| formula | space group | case | functional | remark | result |
|---|---|---|---|---|---|
| ruthenium monosilicide | Pm-3m, #221 | vacancy-mediated migration of chromium, substitutional on the Si site, paired with a Si vacancy, chemical potentials limited by the elemental phases or spontaneous vacancy formation, competing compounds neglected | RPBE on r2SCAN geometries | the same calculation in r2SCAN missed its lab check; diffusion in real samples may be far faster | activation energy of diffusion with equilibrium vacancies, Ru-rich 3.48 eV; activation energy of diffusion with equilibrium vacancies, Si-rich 3.95 eV |
| amorphous GaZnO_x (Ga/Zn = 1/5) | - | metal atom (of those within 4 Å) whose 1s level changes most at an O vacancy (charge +2) | HSE06 ΔSCF on r2SCAN geometries | not checked against measurements; a learned potential made the glass; without the cell's charged background, about 0.2 eV higher per unit of positive charge; some sites include a lasting rearrangement of the glass | mean Zn 2p binding energy of the 18 sites bound to 3 O minus that of all Zn atoms in the defect-free film 1.05 eV; mean Zn 2p binding energy of the 5 sites bound to 4 O minus that of all Zn atoms in the defect-free film 0.39 eV |
| single-silanol-terminated (101) surface of α-cristobalite SiO2 with a hydroxyl density of 4.9 nm⁻² | - | etch step (*O)SiF3 + FNO(g) → *ONO + SiF4(g) (FNO breaking the last Si-O back bond; once the site has reacted with 2 HF), periodic slab with a lateral area of 1.63 nm² | r2SCAN+rVV10 | not checked against measurements | adsorption energy ΔE_ads of the unreacted species (more negative = more strongly bound) -0.57 eV; overall reaction energy (isolated reactants to isolated products) -0.07 eV; energy of reaction from infinitely separated reactants to surface-bound products prior to desorption -0.30 eV; desorption energy of the gas-phase product 0.23 eV |
| clean Si(001)-(2×1) surface | - | band of the Ge-Si stretch of SiH3 bonded to Ge (one mode per cell) at the reacting site after the step SiH4(g) → SiH3* + H* (at neighbouring atoms of two dimers in one row (bare Si and bare Ge)), lateral cell size 2.4 nm² | r2SCAN+rVV10 | the product may have lower forms | harmonic wavenumber 352 cm^-1; harmonic band position after H → D exchange 340 cm^-1 |